DFT results

Task: estimate the r2SCAN+U result for triclinic plutonium vanadium oxide Pu₆VO₁₂ (No. 2).
Answer: mean Pu Bader volume 17.1 Å³, mean V Bader volume 8.9 Å³ and mean O Bader volume 13.3 Å³